Simulation summary

r2SCAN+rVV10 shifted to the HSE06 gap predicts that C$_{10}$H$_{17}$N$_3$O$_5$ (P$\bar{1}$) has a long-wavelength refractive index of 1.66, an electronic dielectric constant of 2.75, an index of refraction n for 589 nm light of 1.68, a birefringence in the long-wavelength limit of 0.182, an optical anisotropy Δn (589 nm) of 0.201 and a ν$_d$ of 35. r2SCAN meta-GGA predicts that ScNiZn$_2$ (F$\bar{4}$3m) has a CIE 1976 lightness of 77, an a* of 8, a yellowness (b*) of 15 and a CIELAB chroma C* of 17. r2SCAN meta-GGA gives KNd(NH2)4 (C2/c) an electron density-of-states effective mass of 0.48 m_e, an electron effective density of states (Nc) at 300 K of 8.4e+18 cm^-3, a CB1–CB2 separation of 1.11 eV, a hole mass of 5.5 m_e, a density of states effective mass of holes of 5.0 m_e and an effective density of states in the valence band at 300 K of 2.8e+20 cm^-3. r2SCAN meta-GGA predicts that the 121Sb Mössbauer spectrum of Pd$_6$CuSb (C2/m) has a δ(Sb) relative to InSb of 1.70 mm/s, a nuclear quadrupole coupling constant of antimony of 2.58 mm/s, an EFG V$_{zz}$ (Sb) of -5.88 ×10²¹ V/m² and a η of the EFG at Sb of 0.40.